[HSE06 hybrid DFT] ordered Sn0.25Ge0.75Se0.75Te0.125S0.125 (Imm2, No. 44): formation energy = -0.2 eV/atom
[DFT (PBEsol)] AgBC4P4 (P-43m, No. 215): formation energy = 1.1 eV/atom
[revTPSS] ZrPt4S5Se5 (Cm, No. 8) (remark: doubtful: it includes the strain energy of another functional's geometry): formation energy = -0.5 eV/atom
[PET-OMAD-S (machine-learned potential)] V3Te2 (I4/mmm, No. 139), free-standing 2D crystal, 1L nanosheet (remark: doubtful: it includes the strain energy of another functional's geometry): formation energy = -0.2 eV/atom
[r2SCAN meta-GGA] AgIn4 (I4/m, No. 87) (remark: doubtful: it includes the strain energy of another functional's geometry): formation energy = 0.0 eV/atom
[HSE06 hybrid DFT] CrSb3S8 (R-3m) (remark: doubtful: it includes the strain energy of another functional's geometry): formation energy = -0.3 eV/atom
[r2SCAN meta-GGA] Mg4In5Ga (P-1): formation energy = -0.1 eV/atom
[HSE06 hybrid DFT] Ni5Cu (P4/mmm, No. 123) (remark: doubtful: it includes the strain energy of another functional's geometry): formation energy = 0.0 eV/atom
[r2SCAN meta-GGA] TiAuAl (I4mm): formation energy = -0.5 eV/atom
[HSE06 hybrid DFT] ordered Ba0.5Sr0.5PdPb3 (Amm2, No. 38): formation energy = -0.5 eV/atom
[HSE06 hybrid DFT] Zr2GaC (R3m, No. 160) (remark: doubtful: it includes the strain energy of another functional's geometry): formation energy = -0.8 eV/atom
[rVV10] ordered MoS0.5SeTe0.5 (C2/m, No. 12): formation energy = -0.6 eV/atom
[SevenNet-0 (machine-learned potential)] VFe2C (Pna21, No. 33): formation energy = -0.2 eV/atom
[rev-vdW-DF2] Hf5In (P4/mmm, No. 123) (remark: doubtful: it includes the strain energy of another functional's geometry): formation energy = 0.0 eV/atom
[r2SCAN meta-GGA] ordered Rb0.25K0.75CO (Amm2, No. 38): formation energy = -1.0 eV/atom
[DFT (PBEsol)] TiCoNiZn (F-43m, No. 216): formation energy = -0.4 eV/atom
[MACE-MPA-0 (machine-learned potential)] Pd3PtP2Te6 (P-3m1, No. 164): formation energy = -0.2 eV/atom
[mBEEF] SnGe2 (I41/amd, No. 141) (remark: doubtful: it includes the strain energy of another functional's geometry): formation energy = 0.1 eV/atom
[DFT (PBEsol)] Sr4Mg3Al (P4/mmm, No. 123): formation energy = -0.1 eV/atom
[MACE-MPA-0 (machine-learned potential)] RbCd4P2As (R-3m, No. 166): formation energy = -0.2 eV/atom
[MACE-MPA-0 (machine-learned potential)] Zr2NbSe6 (C2/m), sheet, 1 layer (remark: doubtful: it includes the strain energy of another functional's geometry): formation energy = -1.1 eV/atom
[DFT (PBEsol)] LaRh2Si2N (I4/mmm): formation energy = -1.2 eV/atom
[HSE06 hybrid DFT] L12 CrPt3 (remark: doubtful: it includes the strain energy of another functional's geometry): formation energy = -0.3 eV/atom
[WC] CaSc4Zn5 (P4/mmm) (remark: doubtful: it includes the strain energy of another functional's geometry): formation energy = -0.3 eV/atom